First-principles data

compound & case & functional & remark & result \\
\hline
α-cristobalite SiO$_2$(101) slab with single (Q3) silanols at a coverage of 4.9 nm⁻² & surface O atom (bonded to Si, and to Mo of the adsorbate; 0.4 Å below the adsorbate-free surface's top heavy atom) beside the adsorbed product of the step O-MoCl4* + H2S → O-MoCl3(SH)* + HCl (earlier: MoCl5 binds at O-H and loses Cl as HCl), adsorbed at a surface density of 0.61 × 10¹⁴ per cm² & r²SCAN ΔSCF on r²SCAN+rVV10 geometries & its lab check passed, but had no case like this; the product may have lower forms & O 1s binding energy (referenced to the vacuum level of the adsorbate-free surface, calibrated to one measured line) 538.22 eV; O 1s binding energy shift relative to the substrate peak 0.25 eV; initial-state part of BE(O 1s) − BE(substrate O 1s) 1.58 eV; final-state (screening) contribution to the O 1s binding energy shift from the substrate line -1.33 eV \\
clean α-Al$_2$O$_3$(0001) & surface O atom (bonded to 4 Al; level with the adsorbate-free surface's top heavy atom) beside reacted SiI4 (split into I3Si (on Al and O) and I (on Al)), adsorbed at a surface density of 0.73 × 10¹⁴ per cm² & r²SCAN ΔSCF on r²SCAN+rVV10 geometries & its lab check passed, but had no case like this; other products may be lower & O 1s binding energy (referenced to the vacuum level of the adsorbate-free surface, calibrated to one measured line) 536.36 eV; O 1s binding energy shift relative to the substrate peak 1.02 eV; initial-state part of BE(O 1s) − BE(substrate O 1s) 0.95 eV; final-state (screening) contribution to the O 1s binding energy shift from the substrate line 0.07 eV \\
HfO2/SiO2 on Si(001) (model 2) & mean line of the regular O atoms inside the amorphous HfO2 in a stack & HSE06 ΔSCF & one small model of the interface; includes this model's interface dipole & depth of the O 1s core level below the Si valence band maximum, calibrated using one measured XPS peak 530.54 eV \\
clean monoclinic ZrO$_2$($\bar{1}$11) slab & surface O atom (bonded to 4 Zr; 2.1 Å below the surface's top heavy atom; one of 6 alike) & PBEsol ΔSCF on r²SCAN+rVV10 geometries & its lab check passed, but had no case like this & O 1s binding energy (referenced to the vacuum level, calibrated to one measured line) 535.25 eV; O 1s binding energy shift relative to the substrate peak -0.09 eV \\